DFT results

[r2SCAN ΔSCF on r2SCAN+rVV10 geometries] pristine Mo(110), Cl atom (bonded to Ta) of intact adsorbed TaCl5, adsorption density 0.89 nm⁻² (remark: not checked against measurements; at best metastable, as a reacted form is lower; a charge-transfer final state, so the main line may lie higher): ΔE_B(Cl 2p3/2) + Φ(adsorbate-free surface), relative to the average over 5 Cl bonded to Ta in gaseous TaCl5 = -3.90 eV, final-state (screening) part of the Cl 2p3/2 shift (relative to Cl bonded to Ta in gaseous TaCl5, a mean over 5 such atoms, after adding the adsorbate-free surface's work function) = -1.94 eV
[RPBE ΔSCF on r2SCAN+rVV10 geometries] bare TiN(100), Cl atom (in CH3Cl2Si; bonded to Si, and to Ti of the surface; one of 2 alike) of reacted SiMeCl3 (split into CH3Cl2Si (on Ti) and Cl (on Ti)), coverage 0.86 per nm² (remark: not checked against measurements; other products may be lower): core-level Cl 2p3/2 binding-energy shift (relative to Cl bonded to Si in gaseous SiMeCl3, after adding the adsorbate-free surface's work function) = -3.82 eV
[RPBE ΔSCF on r2SCAN+rVV10 geometries] pristine Ag(111), Cl atom (in Cl4Mo; bonded to Mo, and to 2 Ag of the surface) of the adsorbed product of the step MoCl5 → MoCl4* + Cl*, adsorption density 0.87 nm⁻² (remark: not checked against measurements; may be in another magnetic state; the product may have lower forms): BE(Cl 2p3/2) + Φ(adsorbate-free surface) − BE(Cl 2p3/2, Cl bonded to H in HCl gas) = -6.06 eV
[HSE06 ΔSCF on r2SCAN+rVV10 geometries] bare Ge(100) slab with p(2×2) dimer buckling, Cl atom (bonded to Ge of the surface) of reacted PCl3 (split into Cl2P (on Ge) and Cl (on Ge)), adsorption density 0.78 nm⁻² (remark: not checked against measurements; other products may be lower): Cl 2p3/2 binding energy shift relative to Cl bonded to P in gas-phase PCl3 = -3.34 eV
[r2SCAN ΔSCF on r2SCAN+rVV10 geometries] bare Ru(0001), Cl atom (in Cl3Si; bonded to Si) of the adsorbed product of the step SiCl4 → SiCl3* + Cl*, coverage 0.99 per nm² (remark: not checked against measurements; the product may have lower forms): BE(Cl 2p3/2) + Φ(adsorbate-free surface) − BE(Cl 2p3/2, Cl bonded to Si in SiCl4 gas) = -2.51 eV, Cl 2p3/2 BE shift, initial-state part (adsorbate-free surface WF added, reference: Cl bonded to Si in gas-phase SiCl4) = -0.27 eV, Cl 2p3/2 BE shift due to final-state effects, referenced to Cl bound to Si in SiCl4 vapor (WF of the adsorbate-free surface added to the BE) = -2.24 eV
[HSE06 ΔSCF on r2SCAN+rVV10 geometries] β-Si3N4(0001) with 6.0 F and 6.0 NH per nm², Cl atom (bonded to Al; accepting an H bond from N) of intact adsorbed AlMe2Cl, coverage 0.67 per nm² (remark: not checked against measurements): ΔBE Cl 2p3/2 vs. gaseous AlMe2Cl reference (Cl bonded to Al) = -1.33 eV
[PBEsol ΔSCF on r2SCAN+rVV10 geometries] surface-hydroxylated m-ZrO2(-111) (4.5 OH_br/nm²), Cl atom (in Cl2Hf; bonded to Hf, and to Zr of the surface) of the adsorbed product of the step O-H* + O-HfCl3* → (O)2HfCl2* + HCl (earlier: HfCl4 binds at O-H and loses Cl as HCl), adsorption density 0.75 nm⁻² (remark: not checked against measurements; the product may have lower forms): Cl 2p3/2 binding energy shift relative to Cl bonded to Hf in gas-phase HfCl4 = -2.88 eV
[PBEsol ΔSCF on r2SCAN+rVV10 geometries] pristine W(110), Cl atom (in ClTi; bonded to Ti, and to W of the surface) of the adsorbed product of the step TiCl2* → TiCl* + Cl* (earlier: TiCl4 dissociates at its bond to Cl, then the fragment gives Cl to the face), adsorption density 0.88 nm⁻² (remark: not checked against measurements; the product may have lower forms): BE(Cl 2p3/2) + Φ(adsorbate-free surface) − BE(Cl 2p3/2, Cl bonded to Ti in TiCl4 gas) = -2.10 eV